Computed values

Ba2NbO3N (Immm, #71); r²SCAN; pressure derivative of the band gap: -8.8 meV/GPa; calculated band gap volume deformation potential: 1.05 eV; calculated hydrostatic deformation potential of the lowest direct gap (dE/d ln V): 1.05 eV; bulk modulus B: 119 GPa
Cr(OH)3 (R-3, #148); r2SCAN+U; valence-band effective DOS at 300 K: 6.2e+20 cm^-3; separation of the two highest valence bands in the VBM spin channel: 0.00 eV; energy separation between the spin-up and spin-down valence-band maxima: 1.44 eV
Na2PbF6 (P42/mnm); r²SCAN; formation energy from the elements: -2.6 eV per atom
MgRu4Sn3 (I4/mmm, #139); r²SCAN; reflectance trough wavelength: 410 nm; reflectivity at the dip wavelength: 37 %
Hf4AlC2Sb (P-6m2, #187); r²SCAN; reflectance trough wavelength: 400 nm; reflectivity at the dip wavelength: 37 %
LaMg9Zn3 (C2/m, #12); r²SCAN; Fermi-level density of states: 0.33 per eV per atom
Nb6Mo2Ga (P-3m1, #164); r²SCAN; L* (CIELAB colour): 82; colour parameter a*: 2; CIELAB yellow-blue coordinate b*: 5; colour coordinate C* (CIELAB): 5
CsZn2TlSb2 (P-3m1, #164); r2SCAN+rVV10 shifted to the HSE06 gap; calculated offset of the absorption onset above the band gap: 0.50 eV; lowest photon energy with direct absorption coefficient α_dir ≥ 10 μm⁻¹: 1.70 eV; α_dir(589 nm): 31 per μm; limiting efficiency of a 0.5-micrometre-thick solar cell based on the direct absorption spectrum: 15.4 %